Relaxed structures from a DFT study of an O vacancy near the interface of amorphous HfO2 on amorphous SiO2

They can include metastable forms and reference structures, such as a clean host or a free molecule. Learned potentials proposed many of the starting structures, and made any amorphous part.

A reaction's end (HHf40O149Si35, charge +1), relaxed in HSE06:
225
Lattice="11 0 0 0 11 0 0 0 24.3671" pbc="T T T"
O 6.982 3.591 0.078
Si 8.001 2.327 0.189
Hf 7.991 7.316 0.185
Hf 3.315 10.515 0.172
H 4.178 1.881 0.496
O 1.118 3.297 0.573
O 0.98 8.773 0.714
Hf 4.366 7.466 0.882
O 7.087 1.196 0.964
O 9.291 2.778 1.1
Hf 10.529 4.595 1.13
O 6.226 8.028 1.233
O 1.855 0.343 1.294
O 4.24 1.258 1.256
O 8.671 5.789 1.513
O 8.935 8.655 1.454
Hf 7.265 10.081 1.479
Hf 10.948 10.534 1.497
O 3.601 9.321 1.787
O 9.065 0.093 2.016
Hf 2.288 2.254 1.999
O 0.632 5.846 2.262
O 3.416 6.709 2.463
O 4.156 3.39 2.598
Hf 5.671 1.976 2.778
O 0.177 1.287 2.867
O 5.623 10.853 2.886
O 7.367 3.015 2.979
O 0.169 9.148 3.019
Hf 9.241 1.87 3.11
Hf 1.52 7.564 3.149
O 9.804 4.102 3.229
Hf 7.902 4.971 3.266
O 1.467 3.432 3.389
Hf 9.266 8.36 3.447
O 7.471 9.266 3.355
Hf 3.607 10.334 3.545
O 5.987 5.534 3.633
Hf 4.022 5.14 3.73
O 2.706 1.081 3.774
Hf 0.376 4.956 4.328
O 8.305 6.733 4.338
O 8.14 0.637 4.353
O 10.867 7.082 4.355
O 2.705 8.716 4.388
O 2.169 5.964 4.58
O 5.479 1.661 4.727
Hf 6.557 10.238 4.871
Hf 1.181 1.939 4.963
O 10.047 2.289 5.133
O 4.56 10.195 5.24
O 3.887 3.877 5.324
O 9.324 9.123 5.341
O 7.679 4.466 5.442
O 6.101 8.242 5.441
O 4.49 6.291 5.567
O 0.333 0.144 5.676
Hf 6.569 6.297 5.701
O 1.277 3.835 5.798
O 10.195 5.294 6.012
Hf 9.217 0.31 6.053
Hf 9.848 7.296 6.21
Hf 4.101 8.36 6.169
Hf 4.479 2.214 6.379
O 2.451 1.63 6.587
Hf 9.119 3.595 6.577
Hf 2.741 5.13 6.598
O 7.299 10.658 6.678
O 8.398 1.817 7.124
O 8.068 6.831 7.064
O 0.474 8.021 7.115
Hf 0.823 10.062 7.258
O 3.136 6.998 7.43
O 2.773 9.693 7.356
O 4.905 0.558 7.544
O 5.945 2.887 7.616
O 9.809 10.341 7.759
O 3.442 3.669 7.93
O 5.079 8.718 7.895
O 0.014 3.045 7.994
O 1.264 5.487 8.027
O 5.855 5.78 8.077
Hf 6.789 0.982 8.243
Hf 1.836 2.236 8.503
O 8.821 4.262 8.452
O 0.896 0.464 8.694
Hf 1.683 7.399 8.799
Hf 7.809 6.035 8.948
Hf 4.043 10.329 8.961
Hf 10.83 4.617 9.242
Hf 5.134 4.009 9.255
O 9.809 6.485 9.261
Hf 4.924 7.356 9.362
O 3.336 1.256 9.504
O 0.437 8.935 9.549
O 8.444 1.13 9.639
O 6.109 10.432 9.581
O 3.202 8.466 9.659
Hf 10.096 10.814 9.74
O 6.952 7.589 9.82
O 3.827 5.763 9.918
O 5.983 2.197 10.055
O 6.901 4.62 10.185
O 1.399 3.517 10.261
O 1.093 6.265 10.496
Hf 7.98 2.9 10.606
O 9.077 9.268 10.641
O 9.852 3.681 10.882
Hf 10.426 7.68 10.896
O 4.004 3.623 11.008
Hf 7.07 9.345 11.003
O 10.838 0.898 11.15
O 5.138 8.324 11.295
O 3.915 10.566 11.263
Hf 4.205 1.651 11.401
Hf 2.611 5.053 11.455
Hf 0.292 2.607 11.903
O 9.012 6.637 11.905
O 7.363 10.89 12.147
Si 4.204 9.296 12.221
O 2.384 1.876 12.347
O 7.858 2.429 12.46
O 0.372 7.95 12.567
O 5.447 1.54 12.906
O 1.058 4.349 12.955
O 3.519 5.897 12.986
O 7.291 8.198 12.972
O 2.96 8.695 13.048
Si 7.012 1.169 13.056
Si 8.43 7.052 13.329
O 5.253 9.73 13.411
O 0.344 1.923 13.783
Si 1.865 1.427 13.855
O 1.984 10.856 14.004
Si 0.084 7.638 14.115
Si 6.201 8.655 14.15
O 7.748 5.859 14.164
O 9.681 4.165 14.256
O 9.481 7.811 14.304
Si 0.272 4.583 14.411
Si 4.352 6.034 14.357
O 5.391 7.298 14.399
Si 2.329 9.359 14.403
O 7.477 0.882 14.573
O 5.092 4.607 14.589
O 0.458 6.165 14.607
O 2.818 2.155 14.908
O 0.994 8.658 14.955
Si 8.435 4.755 15.139
O 7.096 9.354 15.297
O 3.404 9.335 15.604
O 7.246 3.809 15.734
O 3.495 6.293 15.724
O 0.747 3.926 15.803
Si 7.685 10.831 15.757
Si 5.629 3.913 15.959
O 4.96 2.468 16.281
O 9.213 10.913 16.315
Si 3.412 2.015 16.402
O 9.169 5.436 16.403
O 0.306 1.495 16.83
O 6.793 0.25 17.021
O 3.107 0.538 16.952
Si 0.915 2.995 17.108
Si 3.35 9.964 17.091
O 5.102 4.841 17.198
Si 4.229 6.218 17.174
O 2.514 2.955 17.37
O 5.34 7.369 17.414
Si 10.04 0.703 17.474
O 4.739 9.841 17.828
Si 8.97 5.746 17.964
O 2.344 9.093 18.01
O 7.662 6.601 18.166
Si 6.166 10.386 18.207
O 9.178 1.846 18.265
O 3.12 6.5 18.319
O 0.181 3.516 18.463
O 10.232 6.587 18.497
Si 6.46 7.532 18.567
O 7.009 9.056 18.583
O 10.494 10.66 18.634
O 8.744 4.384 18.794
Si 9.72 3.146 19.078
Si 2.615 7.871 19.05
O 6.04 0.343 19.476
O 1.26 7.546 19.808
Si 10.699 7.244 19.884
O 5.917 7.069 20.026
Si 9.979 10.243 20.112
O 3.67 8.349 20.199
O 9.942 8.637 20.216
O 8.507 10.826 20.384
Si 7.098 0.547 20.651
O 9.714 2.914 20.7
O 7.252 2.128 20.835
O 10.425 6.186 21.088
Si 4.757 7.513 21.058
O 10.957 10.88 21.247
Si 8.408 2.878 21.662
O 3.978 6.254 21.709
O 6.443 10.925 21.972
O 7.841 4.332 22.078
O 5.47 8.448 22.199
O 5.204 4.158 22.636
Si 0.517 0.296 22.687
O 1.189 1.772 22.677
Si 10.544 6.544 22.656
O 0.926 7.449 22.735
O 2.574 4.111 22.756
Si 3.884 5.087 22.839
Si 6.181 9.7 22.938
O 1.778 10.163 22.988
O 8.596 2.041 23.063
O 9.32 7.435 23.137
Si 6.667 4.575 23.176
Si 2.126 2.774 23.62
Si 1.583 8.576 23.612
O 10.63 5.296 23.682
O 6.697 6.089 23.665
O 3.198 8.445 23.836
O 7.49 9.324 23.817
O 10.577 0.022 23.945
O 5.231 10.29 24.119
O 3.951 5.8 24.286
